r2SCAN predicts that the 96 O atoms in amorphous InGaZnO4 (cooled at 3 K/ps) (defect-free, quenched sample 4) (remark: not checked against measurements; a learned potential made the glass) has a mean initial-state O 1s binding-energy shift (of the 4 bonded to 2 In and 1 Zn, relative to the mean of all) of -0.40 eV, a mean initial-state O 1s binding-energy shift (of the 4 bonded to 2 In and 2 Zn, relative to the mean of all) of -0.03 eV, a mean initial-state O 1s binding-energy shift (of the 3 bonded to 3 In, relative to the mean of all) of -0.63 eV, a mean initial-state O 1s binding-energy shift (of the 4 bonded to 3 In and 1 Ga, relative to the mean of all) of 0.31 eV, a mean initial-state O 1s binding-energy shift (of the 5 bonded to 3 In and 1 Zn, relative to the mean of all) of 0.07 eV and a mean initial-state O 1s binding-energy shift (of the 4 bonded to 1 In and 2 Ga, relative to the mean of all) of -0.16 eV.